CuPS₃ in No. 136 was studied in HLE16, where its harmonic mean of the directional hole effective masses equals 1.583 m_e. Within r2SCAN meta-GGA, SnGe2SiSe8 in P-4 (remark: doubtful) is found to have a harmonic mean of the directional hole effective masses of 0.535 m_e. Within GLLB-SC, C6H14Te5 in C2 (at 3 GPa) is found to have a harmonic mean of the directional hole effective masses of 2.239 m_e. LaLu2TaO7 in Cmcm was studied in SCAN+rVV10, where its harmonic mean of the directional hole effective masses equals 1.470 m_e and its median energy of optical transitions equals 9.091 eV. Within GGA-PBEsol, Sn₂ZnMgP₄O₁₆ in No. 12 (biaxially strained by +3% in the (001) plane) is found to have a harmonic mean of the directional hole effective masses of 2.056 m_e, an E(ε) − E(0) of 15.37 meV/atom and an avg. in-plane stress (+ = tension) of 7.150 GPa. Hf2TiSiO8 in Cmm2 (-3% biaxial strain in the (001) plane, other dimensions held) was studied in GLLB-SC, where its harmonic mean of the directional hole effective masses equals 2.251 m_e. BeSe in P63/mmc (at 6 GPa) was studied in DFT-LDA, where its harmonic mean of the directional hole effective masses equals 0.398 m_e. PbCd₂Se₂Te in No. 156 (keeping the Cd₂HgSe₂Te lattice) was studied in r2SCAN meta-GGA, where its harmonic mean of the directional hole effective masses equals 0.505 m_e and its median energy of optical transitions equals 4.274 eV.